| Crystal | System | Method | Remark | Ru 3d5/2 core-level binding energy (CLBE, Fermi-level reference, aligned to one measured peak) [eV] | Ru 3d5/2 relative binding energy (substrate line set to zero) [eV] |
|---|---|---|---|---|---|
| bare Ru(0001) | surface Ru atom (bonded to 9 Ru, and to C and Hf of the adsorbate; 0.1 Å above the adsorbate-free surface's top heavy atom) beside reacted HfCp2Me2 (split into C11H13Hf (on Ru) and CH3 (on Ru)), coverage 0.99 per nm² | PBEsol ΔSCF on r2SCAN+rVV10 geometries | its lab check passed, but had no case like this; other products may be lower | 279.77 | -0.22 |